Computed values

According to DFT (PBEsol), rhombohedral CsHgN3O6 (R3) (remark: doubtful) has a harmonic mean of the directional hole effective masses of 1.287 m₀. At the DFT-LDA level, monoclinic ordered Ga0.5Al0.5As (Cm) shows a harmonic mean of the directional hole effective masses of 0.163 m₀. At the DFT (PBEsol) level, RbBrI6 (R-3m) (on the lattice of KBrI6) shows a harmonic mean of the directional hole effective masses of 1.633 m₀. At the HSE03 level, cubic rubidium calcium hydride (RbCaH3) (Pm-3m) (biaxial ε∥ = +1.6%, (001) plane) (remark: doubtful) shows a harmonic mean of the directional hole effective masses of 1.904 m₀. According to r2SCAN meta-GGA, SrLaF5 (C2/c) has a harmonic mean of the directional hole effective masses of 2.531 m₀. According to DFT (PBEsol), rhombohedral K3AuS2 (R32) has a harmonic mean of the directional hole effective masses of 2.205 m₀. According to r2SCAN+D3(BJ), monoclinic Hf2PtS6 (C2/m) (P = 6 GPa) (remark: doubtful) has a harmonic mean of the directional hole effective masses of 0.756 m₀. At the SG4 level, rhombohedral Li5HF4 (R-3m) (biaxial ε∥ = +1.5%, (0001) plane) shows a harmonic mean of the directional hole effective masses of 1.512 m₀, an E(ε) − E(0) of 1.060 meV per atom and a mean in-plane stress σ∥ (positive = tensile) of 2.194 GPa. At the SG4 level, monoclinic Rb2SrSn2S4 (C2/m) (remark: doubtful) shows a harmonic mean of the directional hole effective masses of 0.551 m₀. At the DFT (PBEsol) level, orthorhombic BaPbHf2O6 (Pmm2) (+4.5% shear, axes [001] and [010]) (remark: doubtful) shows a harmonic mean of the directional hole effective masses of 1.603 m₀. At the r2SCAN meta-GGA level, andalusite (Al2SiO5) (P = 4 GPa) shows a harmonic mean of the directional hole effective masses of 3.209 m₀ and a median photon energy of the optical transitions of 14.21 eV. According to OFR2, rhombohedral CsCrSe2 (R-3m) has a harmonic mean of the directional hole effective masses of 1.419 m₀ and a maximum site-projected spin moment of 3.080 μB.